First-principles data

initially bare W(110), then modified (added F: 3.5 per nm²), recoil ejection of WF from the surface, kick along the outward normal to the group WF as a whole with ligands that it shared with its neighbours, which has 10 W-W and 1 F-W bonds to the surface and whose W lies 1.57 Å below the highest atom, 0.85 nm² cell at 0 K, one trajectory after a recoil of 11.69 eV | r²SCAN molecular dynamics | largest force drawing WF back toward the surface: 5.03 eV/Å | outward z-displacement of WF at the point of maximum force: 1.79 Å | ejection angle from the surface normal as the WF clears the surface: 18 deg | lateral KE of the ejected WF as it comes clear: 0.05 eV | rovibrational kinetic energy of WF as it clears the surface: 0.29 eV | kinetic energy of the substrate when the WF group clears the surface: 0.75 eV